crystal  space group  system  theory  remark  result
rhombohedral lanthanum aluminium oxide  -  complex formed by strontium on the lanthanum site and magnesium on the aluminum site  DFT (r2SCAN)  a level of Mg_Al–Sr_La may be missing  association energy (Mg_Al[−1] + Sr_La[−1] ⇌ (Mg_Al–Sr_La)[−2], energy cost of separating the pair) -0.14 eV
baddeleyite (zirconium(IV) oxide)  -  complex formed by silicon on the zirconium site and germanium on the zirconium site  DFT (r2SCAN)  some electrons of Ge_Zr–Si_Zr(-4) may be the host's own; some electrons of Si_Zr(-2) may be the host's own; a level of Ge_Zr–Si_Zr may be missing  association energy (Ge_Zr[−2] + Si_Zr[−2] ⇌ (Ge_Zr–Si_Zr)[−4], energy cost of separating the pair) -0.29 eV
θ-aluminum(III) oxide  C2/m, #12  oxygen divacancy  hybrid DFT (HSE06)  -  association energy (Fermi energy at mid-gap, energy cost of separating the pair) 0.27 eV; association energy (Fermi energy at the conduction band edge, energy cost of separating the pair) 0.17 eV; association energy (neutral defects, energy cost of separating the pair) 0.09 eV
α-quartz germanium(IV) oxide  -  complex formed by yttrium on the germanium site and yttrium on the germanium site  hybrid DFT (HSE06)  Y_Ge can rearrange into a lower defect; the host may rearrange around Y_Ge(+2); a lower state of Y_Ge(+2) may be missing  association energy (Fermi level at the host's own trapped hole's level, energy cost of separating the pair) -0.49 eV